Calculated properties

PET-OMat-S (machine-learned potential) run on BiPtHf in No. 107, neutral Pt on the Bi site (Pt_Bi), 27-atom cell, from the pure elements finished: ΔE_f = -0.9 eV
PBEsol run on ZnCdAs4 in F222 finished: mean atomic volume = 23 Å³ per atom
r²SCAN+D3(BJ) run on Sn4S7Se in P1 finished: length of lattice vector a = 3.682 angstrom, b = 6.369 angstrom, lattice constant c = 12.54 angstrom
PBE run on tetragonal Heusler Rh2FeSb, (100) face, 4.0 Å film finished: work function = 4.5 eV
LDA run on AlF3 in No. 221, neutral vacancy on the F sublattice (V_F), 32-atom cell finished: total spin moment m_s of the cell = 1 μB, largest on-site spin moment = 0.296 μB
WC run on hexagonal NbB2, (11-20) face, 7.7 Å film (remark: doubtful) finished: electronic DOS in a window of about ±0.2 eV centered on the Fermi energy = 0.247 states/eV per atom
PBE run on PdCo3 in No. 47, (110) face, 8.3 Å film finished: net magnetization = 1.4 μB per atom
LDA run on ZnGeN2 in No. 160, neutral vacancy on the N sublattice (V_N) (next to 1 Ge and 3 Zn), 28-atom cell, from the pure elements (remark: doubtful: it includes the strain energy of another functional's geometry) finished: ΔE_f = 2.0 eV
PBEsol run on Sc2O3 in P-3m1 finished: theoretical energy gap = 3.4 eV; vs measured: Sc2O3 (cubic, Ia-3): band gap 6.0 eV
LDA run on MoSSe in P63mc, sheet, 1 layer (remark: doubtful) finished: valence band maximum below the vacuum level = 6.2 eV
PBEsol run on Al2GaScAs4 in No. 139, C substituting for As (C_As) (next to 2 Al, 2 Ga and 2 Sc), 1 in 16 finished: length of lattice vector a = 5.277 angstrom, lattice constant c = 10.68 angstrom, mean distance between the dopant and its 6 nearest neighbours = 2.195 angstrom, relative change in volume per atom = -2.225 %
r²SCAN+D3(BJ) run on WVS4 in P-6m2, neutral Li interstitial, 24-atom cell finished: spin polarisation in the vicinity of the Fermi level = -71.23 %, total spin moment m_s of the cell = 2.959 μB, largest on-site spin moment = 0.757 μB
PBEsol run on CuPt-ordered In2PAs in R3m, (11-20) surface, 4.2 Å film finished: EA = 3.6 eV
PBE run on Ru5Si3 in No. 55, neutral vacancy on the Ru sublattice (V_Ru) (next to 8 Ru and 6 Si), 32-atom cell, Si-rich finished: ΔE_f = 1.3 eV
PBE run on Ta2WMo2 in Cm finished: separation of the closest pair of atoms = 2.708 angstrom
PBE run on SnSi3 in P3m1, (11-20) surface, 10.1 Å film, hydrogen-capped finished: valence band maximum below the vacuum level = 4.6 eV
PBEsol run on ThNa2F6 in No. 189, (10-10) face, 5.2 Å film finished: valence band maximum below the vacuum level = 7.6 eV
r²SCAN run on WSrBa2O6 in No. 148, neutral W on the Ba site (W_Ba), 30-atom cell, from the pure elements finished: ΔE_f = 6.9 eV
PBEsol run on K3SbS4 in I-43m, (001) surface, 11.5 Å film finished: valence band maximum below the vacuum level = 5.8 eV
rev-vdW-DF2 run on ordered Zr0.5Ti0.5N in No. 187 finished: electronic DOS in a window of about ±0.4 eV centered on the Fermi energy = 0.315 states/eV per atom
PBEsol run on AlBN2 in No. 160, Si substituting for N (Si_N) (site 4 of 4), 1 in 16 (remark: doubtful) finished: theoretical largest energy gap near the Fermi level = 0.418 eV
PBE run on FeB-type NiY in No. 62, (001) face, 5.4 Å film (remark: doubtful: it includes the strain energy of another functional's geometry) finished: surface formation energy = 1.3 J/m²
PBE0 run on ordered Sc0.5In0.5N in No. 123, neutral vacancy on the Sc sublattice (V_Sc), 32-atom cell finished: theoretical largest energy gap near the Fermi level = 1.254 eV, theoretical electronic gap between occupied and empty levels = 0.000 eV, total spin moment m_s of the cell = 1 μB, largest on-site spin moment = 0.170 μB
LDA run on ordered Hf0.6Zr0.4S0.6Se1.4 in No. 156, neutral vacancy on the Zr sublattice (V_Zr) (site 1 of 2), 45-atom cell, from the pure elements (remark: doubtful: it includes the strain energy of another functional's geometry) finished: ΔE_f = 7.6 eV